[r2SCAN] 4H-SiC, lithium replacing silicon (Li(Si)), neutral defect at the silicon k site in 4H, 3 unpaired spins: on-site force constant of Li along the softest direction = 3.9 eV/Å², Li self-force constant in the principal direction of intermediate stiffness = 5.4 eV/Å², on-site spring constant k_max of lithium in the direction of greatest stiffness = 5.4 eV/Å²